| crystal | system | theory | remark | result |
|---|---|---|---|---|
| oxygen loss from adsorbed HCOOH (HCOOH* → CHOH* + O*) on the Rh(211) slab carrying 1.7 preadsorbed C5H4Me groups per nm² | 1.78 nm² cell | r²SCAN+rVV10//rev-vdW-DF2 | the same calculation in rev-vdW-DF2 missed its lab check on clean surfaces' barriers; the layer has a lower arrangement that the search missed; the slab's lower magnetic state isn't used; the clean surface's cell may differ in width | change in transition-state energy from the clean surface, with both energies relative to the gas -0.07 eV |
| a-SiO₂ functionalized with OH at 4.1 groups/nm² | C atom (in C3H7O2V; bonded to 3 H and C; one of 2 alike) of the adsorbed product of the step O-H* + O-VO(OiPr)2* → (O)2VO(OiPr)* + iPrOH (earlier: VO(OiPr)3 binds at O-H and loses OiPr as iPrOH), coverage 0.69 per nm² | HSE06 ΔSCF on r²SCAN+rVV10 geometries | its lab check passed, but had no case like this; one small patch, and a learned potential made the glass; the surface is metastable, as it has a lower form; the product may have lower forms | C 1s binding energy (referenced to the vacuum level of the adsorbate-free surface, calibrated to one measured line) 290.47 eV |
| an As dangling bond (backed by one As, one Ga and one In) with S in place of the As near the interface of Al2O3 on As-terminated In0.5Ga0.5As(001) | 1.3 Å into the In0.5Ga0.5As from interface 2, the lower As-terminated (001) face of In0.5Ga0.5As against Al2O3 | TASK | one site in one model; the same calculation in HSE06 missed its lab check | thermodynamic charge-state transition energy (0/-2) from the valence band top of In₀.₅Ga₀.₅As 0.46 eV |
| hexagonal boron nitride | Si incorporated on the B sublattice paired with a H interstitial (Si_B–Hᵢ), at the measured lattice, charge +1, spin 1/2, about Cs symmetry, nucleus: B with 3 N at 1.44 to 1.45 Å, 3.19 Å from the atom with the most spin, mean of 2 alike | r²SCAN on HSE06 geometries | this charge is never the stable one | C_Q(¹¹B) 3.73 MHz; Voronoi spin population of the atom 0.005 electrons |